Calculated properties

- Pca2₁ Hf0.5Zr0.5O2 with 3.12% Ba on cation sites, compensated by vacancies on 1.56% of O sites, ε_xx = ε_yy = -1% referred to the polar phase's (001) plane, this phase's own lowest-energy orientation, one SQS realization, Zr16Hf15BaO63: r2SCAN+rVV10 average effective coordination number of Ba 7.0, mean interatomic distance from Ba to its bonded neighbors 2.588 Å, average effective coordination number of Hf 6.7, mean interatomic distance from Hf to its bonded neighbors 2.122 Å, average effective coordination number of Zr 6.6, mean interatomic distance from Zr to its bonded neighbors 2.136 Å
- splitting of SiH3SiH2SiH2* into SiH2SiH2* and SiH3* on the scandium/silicon-terminated (010) face of ScSi (c the shortest axis, b the longest): harmonic transition-state theory on rev-vdW-DF2 (remark: this method missed its lab check on barriers; an adsorbate has partly split) log10 k_f(200 °C) in s⁻¹ 8.2, log10 k_f(300 °C) in s⁻¹ 9.0, log10 k_f(400 °C) in s⁻¹ 9.5
- a bilayer of ZrSSe (S-Zr-Se from the bottom) on ZrSSe (Se-Zr-S from the bottom) in AcB BaC stacking, sites lettered from the bottom, anions in capitals: HSE06-D3(BJ) on r2SCAN+rVV10 geometries (remark: not checked against measurements; sensitive to the layer spacing, which this method didn't relax) relative stacking energy, referenced to AcB CbA 86.98 meV per unit cell
- (2×1) phase of H-covered Ge(001), reaction CH3(g) + H* → CH4(g) (abstraction by a radical) at a surface Ge atom, periodic surface cell, 2.56 nm²: r2SCAN+rVV10 (remark: this method missed its lab check on barriers) surface reaction barrier from the adsorbed reactant, E_act 0.05 eV, energy of the transition state above the separated reactants -0.08 eV, activation energy of the reverse reaction starting from the adsorbed products 1.54 eV, overall energy barrier including desorption (largest rise from any state to a later one) 0.12 eV
- dissociation of adsorbed Al(iPr-amd)(C2H5) into adsorbed Al(C2H5) and adsorbed iPr-amd on Al-terminated Ni2Al3(10-11), iPr-amd: N,N'-diisopropylacetamidinate: optB88-vdW//rev-vdW-DF2 (remark: the same calculation in rev-vdW-DF2 missed its lab check) activation energy from the adsorbed reactant 1.10 eV
- quartz (SiO2) (space group P3_221), substitutional technetium on the silicon site, net magnetization 1 μB (q = +2), 2 μB (q = +1): DFT-HSE06 (remark: such energies were too low in their lab check) vertical luminescence energy for conduction-band electron capture, initial defect charge +2 5.92 eV, vertical hole photoionization energy of the defect in charge state +2 1.90 eV
- Hf0.5Zr0.5O2:(La,H) in the polar Pca2₁ phase, 6.25% cation-site La and 3.12% anion-site H, zero stress, single Hf15Zr15La2O62H2 SQS, single domain, axis 1 ∥ long axis, axis 3 ∥ P (fluorite reference): DFT (LDA) (remark: not checked against measurements) piezoelectric charge constant d33 -3.5 pm/V, piezoelectric charge constant d31 -1.1 pm/V, piezoelectric charge constant d32 -2.2 pm/V, piezoelectric charge constant d15 -1.8 pm/V, piezoelectric charge constant d24 7.3 pm/V, d33,f of a substrate-clamped film along the c axis -4.68 pm/V
- m-ZrO2, yttrium-hydrogen pair (Y_Zr–H_i), most favourable atomic arrangement for each defect charge: DFT-HSE06 (remark: the pair may not be bound; not checked against measurements) defect level E(0/-2) − E_v, hydrostatic strain with ΔV/V₀ = -1.5% 4.307 eV, defect level E(0/-2) − E_v, hydrostatic strain with ΔV/V₀ = +1.5% 4.213 eV, ε(0/-2) − E_VBM at -2% biaxial (001) strain 4.299 eV, ε(0/-2) − E_VBM at +2% biaxial (001) strain 4.204 eV, defect level E(0/-2) − E_v, uniaxially stressed along [100] to -1% strain 4.303 eV, defect level E(0/-2) − E_v, uniaxially stressed along [100] to +1% strain 4.194 eV
- HfSiO4 (space group I41/amd), P on Si's site next to P on Si's site, charge -1, spin 1/2, about C1 symmetry, nucleus: P with 4 O at 1.68 to 1.74 Å and 1 P at 2.23 Å, part of the defect and with the most spin: r2SCAN on HSE06 geometries (remark: this charge is never the stable one) ∫(ρ↑ − ρ↓) dV over the atom's Voronoi cell 0.448 electrons
- an extra Zr atom in amorphous Ta4N, relaxed from the largest voids, mean over sites: DFT-r2SCAN (remark: a learned potential made the glass) q_Bader(Zr) at the lowest-barrier saddle point 1.00 e, volume of the Bader basin of Zr at the easiest hop's saddle 15.2 Å3, magnetic moment of Zr at the easiest hop's saddle 0 μB, Zr nearest-neighbor distance in the transition state of the easiest hop 2.31 Å
- cubic Y2O3 (space group Ia-3), Ca on Y's site next to interstitial H, charge 0, on the Y site with 6 O at 2.28 Å: DFT-r2SCAN (remark: such values missed their lab check) O 1s binding energy shift relative to defect-free bulk in the initial-state approximation (single atom 1.4 Å from the defect centre) 1.68 eV, O 1s binding energy shift relative to defect-free bulk in the initial-state approximation (single atom 2.2 Å from the defect centre) -0.27 eV, O 1s binding energy shift relative to defect-free bulk in the initial-state approximation (single atom 2.3 Å from the defect centre) -0.28 eV, initial-state ΔE_B(O 1s), defective minus perfect crystal, for a single atom 2.9 Å from the defect centre (lower signed value of 2 site types there) -0.32 eV, initial-state ΔE_B(O 1s) w.r.t. perfect crystal (one atom at r = 2.9 Å from defect center, higher-valued of 2 site types at this r) -0.20 eV, O 1s binding energy shift relative to defect-free bulk in the initial-state approximation (single atom 3.0 Å from the defect centre) 0.26 eV
- monoclinic HfO2 (space group P21/c), Nb on Hf's site next to Si on Hf's site, charge -2, spin 1/2, about C1 symmetry, nucleus: O with 1 Si at 1.68 Å and 2 Hf at 2.11 to 2.19 Å, 4.43 Å from the atom with the most spin: DD-PBE0 on HSE06 geometries (remark: may be spin-contaminated) ¹⁷O Fermi contact term 63.1 MHz, axial component of the ¹⁷O hyperfine tensor, (A∥ − A_iso)/2 8.69 MHz, nuclear quadrupole coupling constant of ¹⁷O -3.27 MHz, ∫(ρ↑ − ρ↓) dV over the atom's Voronoi cell -0.052 electrons
- reaction Ni(Me-amd)2* → Ni(CH3NC(CH3)NCH2)(Me-amd)* + H* on Ni/Si-terminated NiSi(111) precovered with 1.3 Me-amd per nm², 1.54 nm² cell, Me-amd: N,N'-dimethylacetamidinate: optB88-vdW//rev-vdW-DF2 (remark: the same calculation in rev-vdW-DF2 missed its lab check on clean surfaces' barriers) activation energy from the adsorbed reactant 1.06 eV, E_TS − E(gas-phase reactant) -3.37 eV, coverage-induced shift of the transition-state energy from its clean-surface value, both relative to the gas phase 0.18 eV
- Mo_Ti defect 0.4 Å beneath the Si/Ti-terminated (210) surface of TiSi, axes b < c < a: rev-vdW-DF2 (remark: this method missed its lab check on pure metals) formation energy of substitutional Mo on the Ti site (referenced to the elemental solids) 0.74 eV, ΔE_seg (this site minus the equivalent site at 5.1 Å depth) -0.20 eV
- amorphous Ga-Zn-O with Ga:Zn = 2:1, O atom (bonded to 2 Ga and 1 Zn; 3.24 Å from the defect) at interstitial H (charge +1; as a hydroxyl; nearest metals Ga at 2.4 Å, Zn at 2.5 Å, Zn at 2.6 Å, Ga at 2.8 Å and Ga at 3.1 Å): LAK on r2SCAN geometries (remark: such values missed their lab check; a learned potential made the glass) C_Q (e²qQ/h) of ¹⁷O 4.67 MHz
- Ag segregant at the Ta-terminated Mo(110)/WC-type TaN(0001) coincidence interface, 1 solute per 1.05 nm², 15:14 surface unit cell match, twist angle 0.4°, TaN strain 1.4% and -0.7%: DFT-PBEsol (remark: not checked against measurements; an idealized interface, with no sites tried inside the TaN) impurity segregation energy from substitutional solution in bulk molybdenum, energetically most favourable site (negative if bound) -0.52 eV
- interstitially incorporated Ti in amorphous Al2O3, 0 charge state, average over supercells: PBEsol on r2SCAN geometries (remark: not checked against measurements; a learned potential made the glass; charge or spin leaves the guest in some cells; a lower path may be missing) overall barrier to travel 10 Å from the most stable position 2.62 eV
- the reaction CH3CCCCH2* → CH3CC* + CH2C* on Al/Rh-terminated RhAl(110) precovered with 4.9 AlCl per nm², 1.01 nm² cell: harmonic transition-state theory on RPBE//rev-vdW-DF2 (remark: an adsorbed state may be short-lived) log10 k_f(200 °C) in s⁻¹ 4.4, log10 k_f(300 °C) in s⁻¹ 6.2, log10 k_f(400 °C) in s⁻¹ 7.4
- otherwise H-passivated (110) surface of Si, band of the antisymmetric deformation of SiH3 bonded to Si (2 modes per cell) at the reacting site after the step SiH3CH3(g) → SiH3* + CH3* (at two bonded surface atoms (bare Si and bare Si)), supercell cross-section 1.3 nm²: rev-vdW-DF2 (remark: not checked against measurements; the product may have lower forms) IR intensity per cell with the field normal to the surface 2.2 km/mol
- interstitial H near the interface of Al2O3 on cation-terminated In0.5Ga0.5As(001), 0.4 Å into the amorphous Al2O3 from interface 1, the upper cation-terminated (001) face of In0.5Ga0.5As against Al2O3, bonded to 1 O at charge +1, bonded to 1 In at charge -1: HISS (remark: one site in one model; includes a wider rearrangement of the stack; the H stays a proton, with its electrons on the stack's own atoms; not converged with the cell's size; a charge may be bound only by the small cell; the same calculation in HSE06 missed its lab check) U_eff (q = 0) -0.88 eV
- reaction of F⁻ with SiH3-SiH3 in water breaking the Si-Si bond (cluster model of Si), microsolvated by 2 extra waters, 1 mol/L etchant, associative route: DLPNO-CCSD(T)/CBS//B3LYP-D4 plus ωB97M-V/SMD solvation (remark: this method missed its lab check; no saddle was found, so a constrained structure stands in for it; in ωB97M-V/SMD it lies below a neighboring minimum, so is no barrier from that side) Gibbs free energy of TS2 (Si–Si bond cleavage) relative to the separated reactants at 25 °C 69.1 kJ/mol
- BaF2 (space group Fm-3m), fluorite-type structure, in tension along [110], other stresses relaxed: RPBE (remark: past the first instability in r2SCAN) true stress at 17.5% elongation 5.39 GPa, true stress at 20% elongation 5.53 GPa, true stress at 22.5% elongation 5.59 GPa, true stress at 25% elongation 5.56 GPa, true stress at 27.5% elongation 5.44 GPa
- W (space group Pm-3n), silver on a lattice site, lowest-energy inequivalent site: DFT-r2SCAN Ag Bader charge -0.78 e, μ(Ag) 0 μB, relaxation volume -0.8 Å3, shortest Ag-W interatomic distance 2.84 Å
- interstitial O near the interface of SiO2 on Si0.5Ge0.5(001) strained to Si, 0.8 Å into the Si0.5Ge0.5 from interface 2, bonded to 2 Si at charge 0, bonded to 2 Si at charge -2: HISS (remark: one site in one model; one charge is only metastable; its rebonding leaves an atom further out short of a bond; not converged with the cell's size; its depth differs with its charge; the same calculation in HSE06 missed its lab check) energy of the 0/-1 transition level relative to the valence-band edge of Si0.5Ge0.5 3.04 eV, energy of the 0/-2 transition level relative to the valence-band edge of Si0.5Ge0.5 2.06 eV
- amorphous In-Zn oxide (In:Zn = 1:1), In atom (bonded to 5 O; 2.59 Å from the defect) at interstitial H (charge -1; as a hydroxyl; nearest metals Zn at 2.5 Å, Zn at 2.5 Å, In at 2.6 Å, In at 2.9 Å and In at 3.1 Å): DFT-r2SCAN (remark: such values missed their lab check, which had only other elements; a learned potential made the glass; it may ionize in a larger cell; metals trap two of the electrons, and in HSE06 such forms are almost never as stable as charge +1; includes a lasting rearrangement of the glass) C_Q (e²qQ/h) of ¹¹⁵In -216 MHz, asymmetry η_Q of the quadrupole coupling tensor 0.29
- reaction Ir(CH2CHCHCH2)(Cp)* → Ir(CH2CHCCH2)(Cp)* + H* on Ir(111) precovered with 5.6 NH per nm², cell cross-section 1.61 nm^2: r2SCAN+rVV10//rev-vdW-DF2 (remark: the same calculation in rev-vdW-DF2 missed its lab check on clean surfaces' barriers; the layer has a lower arrangement that the search missed; counts from the reactant's rearranged layer; the top may be too high, as its layer is in a higher form than the reactant's; the search may have missed a lower arrangement of the layer; it binds differently on the clean surface) coverage-induced shift of the transition-state energy from its clean-surface value, both relative to the gas phase 0.93 eV
- amorphous Al2O3 bearing OH, in a rearranged configuration, recoil ejection of Al from the surface, single trajectory, Al bonded to 4 O atoms of the slab and 3.04 Å lower than the highest atom, given 20.33 eV of kinetic energy along the outward normal, 1.11 nm² supercell, T = 0 K: r2SCAN molecular dynamics (remark: a learned potential made the glass) peak pull-back force F_max(Al) 7.20 eV/Å, displacement of Al along the outward surface normal at the maximum restoring force 1.87 Å, polar emission angle as the Al comes clear of the surface 2 deg, parallel kinetic energy E_∥ of Al on clearing the surface 0.00 eV, instantaneous kinetic energy of the substrate atoms as the Al breaks clear 1.44 eV, greatest atomic displacement in the substrate at the instant the recoiling Al escapes 1.73 Å
- amorphous In-Zn oxide (In:Zn = 5:1), In atom (bonded to 5 O at 2.02 to 2.22 Å), defect-free, quenched sample 7: DFT-r2SCAN (remark: such values missed their lab check, which had only other elements; a learned potential made the glass) C_Q (e²qQ/h) of ¹¹⁵In 252 MHz, asymmetry η_Q of the quadrupole coupling tensor 0.67
- dicobalt hexacarbonyl tert-butylacetylene adsorbed on a free monolayer of WS2, molecular adsorption, coverage 0.72 nm⁻²: rev-vdW-DF2//r2SCAN+rVV10 (remark: not checked against measurements) adsorption energy (negative if bound) -0.72 eV
- Ta2Si (space group I4/mcm), free-standing (101) slab, 1.76 nm thick,, 27 atomic layers, Ta termination top and bottom, bulk-truncated d_12(Ta–Si) = 0.34 Å, 300 K, I ∥ [1-1-1], site-projected within atomic spheres: DFT-r2SCAN relative contribution of atomic layer 1 from the top (tantalum) to the ballistic conductance 7.3 %, relative contribution of atomic layer 2 from the top (silicon) to the ballistic conductance 0.9 %, relative contribution of atomic layer 3 from the top (tantalum) to the ballistic conductance 7.0 %, relative contribution of atomic layer 4 from the top (tantalum) to the ballistic conductance 3.9 %, relative contribution of atomic layer 5 from the top (silicon) to the ballistic conductance 0.3 %, relative contribution of atomic layer 6 from the top (tantalum) to the ballistic conductance 5.4 %
- monoclinic Ga2O3, substitutional tantalum on the gallium site, charge +1, spin 1/2, on the Ga site with 6 O at a mean 2.00 Å, about Cs symmetry, nucleus: O with 4 Ga at 1.87 to 2.09 Å, 3.66 Å from the atom with the most spin, mean of 2 alike: PBEsol on HSE06 geometries (remark: sensitive to the k-mesh) ¹⁷O Fermi contact term -21.3 MHz, axial component of the ¹⁷O hyperfine tensor, (A∥ − A_iso)/2 -0.56 MHz, nuclear quadrupole coupling constant of ¹⁷O -2.28 MHz, ∫(ρ↑ − ρ↓) dV over the atom's Voronoi cell 0.007 electrons
- reaction SiH4* + Cl* → SiH3* + HCl* on Si-terminated PtSi(011) (axes b < a < c) precovered with 6.3 Cl per nm², cell cross-section 1.58 nm^2: optB88-vdW//rev-vdW-DF2 (remark: the same calculation in rev-vdW-DF2 missed its lab check on clean surfaces' barriers; the layer rearranges into a higher form than its reference, and a lower one may exist; only an estimate, as no saddle converged) activation barrier with respect to the separately adsorbed reactants 0.89 eV